Calculated properties

rhombohedral barium titanate, bromine atom occupying an oxygen lattice site (BrO) by DD-RSH-CAM => distance between Br and its nearest neighbor Ti in the +1 charge state 2.42 Å, Br off-site displacement, q = +1 0.08 Å, distance between Br and its nearest neighbor Ti in the 0 charge state 2.42 Å, Br off-site displacement, q = 0 0.07 Å